| compound | symmetry | case | theory | computed min. direct gap [eV] |
|---|---|---|---|---|
| NaGe₂N₃ | Cmc2₁, no. 36 | ε_[010] = -1.5%, uniaxial | optB88-vdW | 2.573 |